First-principles data

A Ga atom (in C2H6Ga; bonded to 2 C, and to O of the surface) of reacted GaMe3 (split into C2H6Ga (on O) and CH3 (on Si)) on CH3-functionalized a-SiO2 with 4.1 Si-CH3 sites per nm² (at a coverage of 0.69/nm²) was studied in PBEsol ΔSCF on r2SCAN+rVV10 geometries (remark: its lab check passed, but had no case like this; one small patch, and a learned potential made the glass; its calibration, in a metal, may not carry over; other products may be lower), where its Ga 2p3/2 binding energy (referenced to the vacuum level of the adsorbate-free surface, calibrated to one measured line) equals 1122.98 eV.
An In atom (bonded to 5 O; 2.90 Å from the defect) at interstitial H (charge +1; as a hydroxyl; nearest metals Zn at 2.4 Å, Zn at 2.5 Å, Zn at 2.5 Å, Zn at 2.5 Å and In at 2.6 Å) in amorphous In-Zn-O with In:Zn = 1:3 was studied in HSE06 on r2SCAN geometries (remark: such values missed their lab check, which had only other elements; a learned potential made the glass; the sign means little, as η is near 1), where its ¹¹⁵In quadrupole coupling C_Q (eQV_zz/h) equals -221 MHz.
Within r2SCAN, the 180° domain wall on (100) in polar orthorhombic (Pca21) ZrO2 (with the tetragonal pattern kept and the polar layers in register, at -1% biaxial strain across the polar axis) (remark: not checked against measurements) is found to have a DW energy of 210.9 mJ/m², an Eb for whole-wall migration by one step, oxygen staying within its cation tetrahedron of 59.4 mJ/m² and a change in polarization across the wall, with oxygen staying in its cation tetrahedron of 110.6 μC/cm2.
Within scalar-relativistic PBE0, an isolated neutral In–I atom pair (lowest electronic state found, relative to the separated-atom limit) (remark: not checked against measurements) is found to have an interatomic potential energy U(r) at r = 0.8 Å of 741.3 eV, an interatomic potential energy U(r) at r = 0.9 Å of 473.3 eV, an interatomic potential energy U(r) at r = 1 Å of 300.0 eV, an interatomic potential energy U(r) at r = 1.1 Å of 191.6 eV, an interatomic potential energy U(r) at r = 1.2 Å of 124.2 eV and an interatomic potential energy U(r) at r = 1.3 Å of 81.72 eV.